crystal, symmetry, system, theory, result, experimental value
ordered Zr₀.₅Ti₀.₅Si, Pmmn, -, r2SCAN+rVV10, DOS within ~0.2 eV of E_F 0.385 states/eV per atom, -
ordered GaSe₀.₅S₀.₅, P6̄m2, -, HSE06@PBE, calculated energy gap 1.88 eV, -
GeTiO4, P21, -, DFT (PBEsol), calculated energy gap 3.98 eV, -
Al₃CuS₃Te₂, P6̄2m, -, DFT (PBEsol), DOS within ~0.2 eV of E_F 0.250 states/eV per atom, -
LaIrSi₃, I4mm, "ε_biax = -2.25% in the (110) plane, all other strains zero", SCAN, DOS within ~0.2 eV of E_F 0.299 states/eV per atom, -
TaP, P6̄m2, -, MACE-MPA-0 (machine-learned potential), volume per atom 15.4 Å³ per atom, -
fluorite-type PbF₂, -, -, r2SCAN meta-GGA, calculated energy gap 4.86 eV, "band gap = 5.0 eV (CaF2 type, approximate)"
SnZn₃Zr₄O₁₂, Im3̄, same cell size and shape as SnZn₃Ti₄O₁₂, mBJ, calculated energy gap 3.70 eV, -